DFT results

r2SCAN+U+rVV10 shifted to the HSE06 gap predicts that (NH4)2Mn(H2P2O7)2·2H2O in P-1, No. 2 has a refractive index n at 39° from [100] (λ = 589 nm) of 1.53, a n (λ = 589 nm, E at 45° to b) of 1.54 and a n(589 nm) at 20° from c of 1.57.
r2SCAN+U predicts that Gd2W2O7 in I41/a, No. 88 has a dE_g/dP of -11.1 meV/GPa, a calculated dE_g/d ln V of 2.21 eV, a calculated hydrostatic deformation potential of the lowest direct gap (dE/d ln V) of 1.53 eV, a fractional change in magnetic moment per fractional change in volume of 0.03 and a bulk modulus −V(∂P/∂V) of 199 GPa.
DFT (r2SCAN) gives Ni3Bi2S2 in R-3m, No. 166 an avg. Bader charge (Ni) of 0.16 e, an avg. Bader charge (Bi) of 0.52 e and an avg. Bader charge (S) of -0.76 e.
r2SCAN+U predicts that CrRhTiO6 in P42nm, No. 102 has an unscreened plasma frequency of 1.18 eV, a Fermi-surface rms average of v_F of 1.88 ×10⁵ m/s, a product of electrical resistivity ρ and carrier mean free path λ of 70.5 ×10⁻¹⁶ Ω m², a ħω_p,min of 0.72 eV, a maximum plasma frequency of 1.35 eV and a best-axis ρλ of 54.5 ×10⁻¹⁶ Ω m².
DFT (r2SCAN) gives SrAgAuGa2 in Imm2, No. 44 a 4d orbital population per Ag atom (occupied states) of 9.8, an E_F-referenced center of mass of the occupied Ag 4d partial DOS of -5.12 eV, a 5d orbital population per Au atom (occupied states) of 9.7, an E_F-referenced center of mass of the occupied Au 5d partial DOS of -4.85 eV, a 4s orbital population per Ga atom (occupied states) of 1.3 and an E_F-referenced center of mass of the occupied Ga 4s partial DOS of -6.41 eV.
r2SCAN+rVV10 gives magnesium fluoroborate (Mg(BF4)2) in C2/m, No. 12 an in-plane m_e* of 0.62 m_e, a density of states effective mass for electrons of 0.63 m_e, an effective density of states at the conduction band edge at room temperature of 1.3e+19 cm⁻³, a CB1–CB2 separation of 3.97 eV, a m_h* of 9.8 m_e and an in-plane hole effective mass m*_h,∥ of 9.3 m_e.
r2SCAN+rVV10 gives C10H19N2O4P in P21, No. 4 a hole eff. mass (b direction) of 9.8 m_e and a hole effective mass along the a axis of 20 m_e.
DFT (r2SCAN) gives MnCmSe3 in Cmcm, No. 63 a nearest-neighbour bond length d(Mn–Se) of 2.54 angstrom and a closest curium–selenium separation of 2.92 angstrom.
r2SCAN+rVV10 gives AgBiCl4 in C2/c a density of states effective mass for electrons of 3.3 m_e, an effective density of states at the conduction band edge at room temperature of 1.5e+20 cm⁻³, a CB1–CB2 separation of 0.00 eV, a m_h* of 10 m_e, a m*_DOS,h of 13 m_e and an effective density of states in the valence band at room temperature of 1.2e+21 cm⁻³.
r2SCAN+rVV10 predicts that C10H18AgN3O6 in P-1, No. 2 has an electron effective mass along a direction 10° from [001] of 23 m_e.
DFT (r2SCAN) predicts that Ti5Fe3 in P4/mmm, No. 123 has a bulk modulus of 161 GPa.
DFT (r2SCAN) gives Ba2Pt6BSb in R-3m, No. 166 a ΔE_f of -0.70 eV per atom.